DFT results

Compound; Case; Functional; Remark; Result
amorphous Al₂O₃ with an amorphous ZrO₂ overlayer; "Zr atom (bonded to 6 O at 2.00 to 2.64 Å and 1 Al at 2.89 Å; 1.8 Å from the defect's centre; 0.3 Å into the amorphous ZrO2 from the interface) at an O vacancy (charge 0; 0.5 Å into the amorphous Al2O3 from the interface) in a stack"; HSE06; one small model of the interface; intrinsic-atomic-orbital (IAO) charge of Zr (ground state) 1.40 e
diamond (carbon); Be-Si pair (BeC–SiC), most stable configuration of each charge state; HSE06; -; "relaxation volume (charge 0) 8.6 Å³; slope of the formation energy with tensile biaxial strain in the (001) plane (charge 0) -442 meV/%; slope of the formation energy with tensile strain under uniaxial stress along [110] (charge 0, minimum over orientations) -346 meV/%; slope of the formation energy with tensile strain under uniaxial stress along [110] (charge 0, maximum over orientations) -91 meV/%"
dimerized Si(100) (2×1) with a monolayer of Cl, one on each dimer atom; "surface Cl atom (bonded to Si, and to Al of the adsorbate; 0.2 Å below the adsorbate-free surface's top heavy atom) beside intact adsorbed AlHMe2, adsorbed at a surface density of 0.85 × 10¹⁴ per cm²"; r2SCAN on r2SCAN+rVV10 geometries; at best metastable, as a reacted form is lower; "Bader charge of Cl (ground state) -0.79 e; Bader charge of Cl (with the core hole, counting its charge) -0.09 e"
SiClOC(CH₃)(CHC(CH₃)(O))(a) → SiOC(CH₃)(CHC(CH₃)(O))(a) + Cl(a) on CoSi₂ (110) with Co/Si termination; -; RPBE//rev-vdW-DF2; -; activation barrier from the adsorbed reactant 1.10 eV
formation of Hacac* and Ir(acac)* from Ir(acac)2* and H* on Ir(100); Hacac: acetylacetone (enol), acac: acetylacetonate; r2SCAN+rVV10//rev-vdW-DF2; "the same calculation in rev-vdW-DF2 missed its lab check; the saddle is only one stage's, and another may be higher; the barrier may be far too high, as the path may not begin at the reactant's lowest pose; DFT didn't follow the whole path; the saddle is mainly another motion than the bond's breaking"; activation barrier from the separately adsorbed reactants 2.11 eV
hydroxylated α-Al₂O₃(0001) with a bridging OH density of 15.3 nm⁻²; "band of the Al-O stretch of OH bonded to two Al (mixed with the Al-O stretch of OH bonded to two Al and Ti; the lower in wavenumber of 2 such; one mode per cell) at the reacting site after the step O-SiMe3* + TiCl4 → O-TiCl3* + SiMe3Cl (earlier: SiMe3(NMe2) binds at O-H and loses NMe2 as HNMe2), slab model with a cell area of 1.4 nm²"; rev-vdW-DF2; "not checked against measurements; the product may have lower forms; less sure, as it couples to atoms that were held"; infrared intensity (per cell, field normal to the surface) 8.5 km/mol
a shorted capacitor of polar (Pca21) ZrO2 (001) between W(110) electrodes; 8 cation planes thick, bcc W strained to fit the film, abrupt single-domain model, polarization counted from cubic fluorite, with 1/2 O added and 1/2 H added for each outermost cation at its top interface; PBEsol on r2SCAN+rVV10 geometries; not checked against measurements; "difference between the polarities in the two interfaces' mean electron barrier (polarized up minus down) -0.18 eV; energy difference between the polarities (polarized up minus down) 0.09 J/m²"
beta-silicon nitride; Mg-Ti pair (MgSi–TiSi), total magnetic moment 0 μB for q = -2 and 1 μB for q = -3; r²SCAN; "the pair isn't bound at some charges; such barriers missed their lab check, and real ones can be far lower"; "classical capture barrier from the configuration-coordinate curves (electron capture at charge -2) 0.01 eV; Marcus capture barrier (electron capture at charge -2) 0.01 eV"
cubic ZnS (F-43m) with In on 6.25% of the Zn sites (1.6×10²¹ cm⁻³); periodic array of neutral dopants, at the undoped r2SCAN lattice, no spin-orbit coupling; TASK on r2SCAN geometries; not checked against measurements; "shift of the valence band edge on doping (aligned at the host's cores) 0.026 eV; spectral weight kept by the valence band edge 96 %; share of the valence band edge on In 0.7 %; spin splitting of the valence band edge (minority minus majority) 0.032 eV"
amorphous In-Ga mixed oxide with a molar In-to-Ga ratio of 1:1; Ga atom (bonded to 4 O at 1.79 to 1.89 Å) (the lower in coupling of 2 such), no defects, quench #5; r²SCAN; "such values missed their lab check; a learned potential made the glass"; "quadrupole coupling C_Q of ⁷¹Ga -20.7 MHz; field-gradient asymmetry η 0.56"
reaction Ti(N(CH3)2)3(Cp)* → Ti(cyclo[CCHCHCHCH])(N(CH3)2)3* + H* on Si-terminated C54-TiSi2(111); -; harmonic transition-state theory on r2SCAN+rVV10//rev-vdW-DF2; "the same calculation in rev-vdW-DF2 missed its lab check on barriers; the surface itself rearranges"; log10 of the backward rate constant in s⁻¹ (300 °C, per site at unit coverages) 4.1
the gas-phase abstraction SiCl(CH3)3 + CH3 → Si(CH3)3 + CH3Cl; -; transition-state theory with Eckart tunneling on ωB97M-V//ωB97X-D3(BJ); -; "log10 of the rate constant in cm³ molecule⁻¹ s⁻¹ (100 °C, high-pressure limit) -36.1; log10 of the rate constant in cm³ molecule⁻¹ s⁻¹ (200 °C, high-pressure limit) -31.1; log10 of the rate constant in cm³ molecule⁻¹ s⁻¹ (300 °C, high-pressure limit) -27.9; log10 of the rate constant in cm³ molecule⁻¹ s⁻¹ (400 °C, high-pressure limit) -25.6"